Computed values

SiS2 in P21/c
functional: r²SCAN+rVV10
compression modulus: 16 GPa